With r2SCAN ΔSCF on r2SCAN+rVV10 geometries, we obtain for a surface Ga atom (bonded to 3 O, and to F of the adsorbate; 1.3 Å below the adsorbate-free surface's top heavy atom) beside reacted F2 (split into F (on Ga and Zn) and F (on Ga)) on amorphous InGaZnO4 with 6.9 OH per nm² (coverage 0.86 per nm²) (remark: its lab check passed, but had no case like this; one small patch, and a learned potential made the glass; the surface is metastable, as it has a lower form; other products may be lower) a Ga 2p3/2 CLS relative to the substrate component of 0.79 eV, a Ga 2p3/2 XPS shift due to initial-state effects, measured from the substrate's own peak of 0.17 eV and a Ga 2p3/2 XPS shift due to final-state effects, measured from the substrate's own peak of 0.62 eV.